Computed values

Formula	System	Method	Number of gauche bonds in the tails [per cell]	Mean number of bonds to the surface [per molecule]	Mean bond length from the molecule's O to the surface's Pt [Å]
bare Pt(111)	ordered monolayer of the phosphonic acid C6H6F9O3P (R-PO(OH)2 → RPO3H* + ½ H2, R = 1H,1H,2H,2H-perfluorohexyl), 2.5 molecules per nm², 1 per cell	rev-vdW-DF2	0	2	2.15